Simulation summary

Cl at the Σ11 (113)[1-10] symmetric tilt grain boundary in bcc W, most stable site, one solute atom per 1.00 nm² by DFT (r2SCAN) => nearest W neighbor distance of the Cl solute 2.34 Å, Q_Bader(Cl solute) -0.93 e, chlorine solute atomic volume from Voronoi analysis 15.2 Å³